Computed values

Crystal; Case; Functional; Remark; Integrated IR absorption intensity per cell, polarised along the surface normal [km/mol]
amorphous SiO₂ with a surface OH density of 4.1 nm⁻²; "band of the Si-O stretch of O bonded to Hf and Si (mixed with the Hf-O stretch of O bonded to Hf and Si; one mode per cell) at the reacting site before the step O-H* + O-HfI3* → (O)2HfI2* + HI (earlier: HfI4 binds at O-H and loses I as HI), A_cell = 1.5 nm²"; rev-vdW-DF2; "not checked against measurements; one small patch, and a learned potential made the glass"; 280
Si(100)-(2×1), with one H on each dimer atom; band of the antisymmetric deformation of CH3 bonded to C (2 modes per cell) at the reacting site after the step Si-H* + Ru(EtCp)(dmpd) → Si-Ru(EtCp)* + Hdmpd (dmpd = 2,4-dimethylpentadienyl), 1.2 nm² cell; rev-vdW-DF2; "not checked against measurements; the product may have lower forms"; 1.1
β-Si₃N₄(0001) with surface densities of 6.0 nm⁻² for NH₂ and 6.0 nm⁻² for NH; "band of the torsion of NH2 bonded to Si (mixed with the wag of NH2 bonded to Si; one mode per cell) at the reacting site before the step N-H* + N-Hf(NH2)3* → (N)2Hf(NH2)2* + NH3 (earlier: HfCl4 binds at N-H and loses Cl as HCl, then NH3 replaces the grafted group's Cl with NH2, releasing HCl (three times)), A_cell = 1.5 nm²"; rev-vdW-DF2; not checked against measurements; 0.1
clean Mo(110); "band of the symmetric Mo-N stretch of NH bonded to two Mo and N (mixed with the skeletal bend at NH bonded to two Mo and N; one mode per cell) at the reacting site after the step N2H4 → NHNH2* + H* (N2H4 dissociates at a bond to H), A_cell = 1.1 nm²"; PBEsol; "not checked against measurements; the product may have lower forms"; 0.2
hydroxylated monoclinic HfO2(001), with 7.6 bridging OH per nm²; band of the symmetric Mo-O stretch of O bonded to two Hf and Mo (one mode per cell) at the reacting site after the step O-H* + O-MoO2Cl* → (O)2MoO2* + HCl (earlier: MoO2Cl2 binds at O-H and loses Cl as HCl), 1.1 nm² cell; rev-vdW-DF2; "not checked against measurements; the product may have lower forms"; 36
amorphous InGaZnO₄ with a surface OH density of 6.9 nm⁻²; "band of the bend of OH bonded to Ga (mixed with the bend of OH bonded to two Zn; one mode per cell) at the reacting site before the step O-SiH2(NEt2)* + H2O → O-SiH2(OH)* + HNEt2 (earlier: SiH2(NEt2)2 binds at O-H and loses NEt2 as HNEt2), A_cell = 1.2 nm²"; r2SCAN+rVV10; "not checked against measurements; one small patch, and a learned potential made the glass"; 5.6
Ir(111), with a quarter layer of O in fcc hollows (2×2); band of the antisymmetric C-H stretch of CH3 bonded to C (2 modes per cell) at the reacting site after the step Ru(EtCp)2 → C14H17Ru* + H* (Ru(EtCp)2 dissociates at a C-H bond of an ethyl's CH3), 1.0 nm² cell; r2SCAN+rVV10; "not checked against measurements; the product may have lower forms"; 3.0
chlorinated α-Al2O3(0001), with 5.1 terminal Cl and 5.1 bridging OH per nm²; band of the antisymmetric Al-O stretch of OH bonded to three Al (7 modes per cell), A_cell = 1.4 nm²; rev-vdW-DF2; not checked against measurements; 53
H-covered Ge(001)-2×1; "band of the antisymmetric Ge-H stretch of GeH2 bonded to two Ge (2 modes per cell) at the reacting site before the step H* + H* → H2(g) (with both atoms from the first of two neighbouring top atoms that aren't dimerised (GeH-H and GeH-H); each site atom also has an outer H), 2.6 nm² cell"; r2SCAN+rVV10; not checked against measurements; 19